DFT results

| Compound | Space group | Theory | Remark | Energy of mixing from VCu3 and VPd3 in the P4/mmm structure [meV/atom] |
|---|---|---|---|---|
| VCuPd2 | #123 | HSE06 | doubtful: the cell and its end members may not have kept one structure | -102.0 |